{"formula": "tetragonal germanium dioxide", "case": "vacancy–silicon complex (V_Ge–Si_Ge), charge -3, spin 1/2, about C1 symmetry, nucleus: Ge with 6 O at 1.77 to 1.95 Å, 3.55 Å from the atom with the most spin", "xc": "r2SCAN on HSE06 geometries", "remark": "the isotropic part lacks core polarization", "isotropic ⁷³Ge hyperfine constant [MHz]": 1.03, "⁷³Ge anisotropic hf coupling A_aniso (A∥ = A_iso + 2A_aniso) [MHz]": -0.05}
{"formula": "diamond-cubic germanium", "sg": "Fd-3m, #227", "case": "substitutional cadmium atom (Cd_Ge), at the measured lattice, charge 0, spin 1, about C3v symmetry, nucleus: Ge with 4 Ge at 2.41 to 2.45 Å, 2.41 Å from the atom with the most spin, mean of 3 alike", "xc": "DD-PBE0 on HSE06 geometries", "remark": "probably depends on the cell's size; sensitive to the k-mesh; the isotropic part lacks core polarization", "isotropic ⁷³Ge hyperfine constant [MHz]": 0.80, "⁷³Ge anisotropic hf coupling A_aniso (A∥ = A_iso + 2A_aniso) [MHz]": -0.27}